Calculated properties

Crystal & Symmetry & System & Theory & Remark & Energy of the highest saddle above the substitutional guest [eV] \\
\hline
elemental tantalum & Im$\bar{3}$m & Ir diffusing interstitially & RPBE on r2SCAN geometries & the same calculation in r2SCAN missed its lab check & 4.46 \\
Ti & P63/mmc & Cr migration by the interstitial mechanism & optB86b-vdW on r2SCAN geometries & the same calculation in r2SCAN missed its lab check; a lower path may be missing & 1.17 \\